Mg9Si5 (space group P63/m), Sb substitutional on Mg (Sb_Mg) (11-fold site), site fraction 1/18 / PBEsol / substitution energy 1.14 eV
NaIrS2 (space group R-3m) / OFR2 / calculated widest gap near the Fermi level 1.106 eV / calculated gap between filled and empty levels 1.106 eV
AuAlS2 (space group P42/m), neutral Au vacancy, 32-atom cell / r²SCAN / net spin moment of the cell 1 μB / largest spin moment on one atom 0.220 μB
SnCd2HgSe4 (space group I-4) / WC (remark: doubtful: it includes the strain energy of another functional's geometry) / energy of mixing from SnHg3Se4 and SnCd3Se4 in the I-42m structure 1.901 meV/atom
Zr4C2SO (space group C2/m) / r²SCAN / density of states within about 0.4 eV of the Fermi level 0.284 states/eV per atom
NbIr5 (space group P2/m) / MACE-MPA-0 (machine-learned potential) / bulk modulus 360 GPa
MgTa3Fe8 (space group P3m1), neutral vacant Ta site (Va_Ta) (next to 12 Fe, 3 Mg and 1 Ta), calculated in a cell of 36 atoms / r2SCAN+rVV10 / density of states within about 0.4 eV of the Fermi level 0.775 states/eV per atom / spin polarisation near the Fermi level -6.00 % / net spin moment of the cell 47.58 μB / largest spin moment on one atom 2.578 μB
MgSn2HgSe4 (space group P2/m) / r²SCAN / lattice constant a 7.090 Å / lattice constant b 4.105 Å / lattice constant c 7.266 Å